Simulation summary

Zn2CaSr3 in P4/mmm, tetragonal, (110) slab, 5.5 Å slab
functional: vdW-DF3-opt1
remark: doubtful: it includes the strain energy of another functional's geometry
surface formation energy: 0.54 J/m²

L12 Ni3Pt in Pm-3m, cubic, (111) slab, 8.3 Å slab
functional: HSE
remark: doubtful: it includes the strain energy of another functional's geometry
surface formation energy: 0.95 J/m²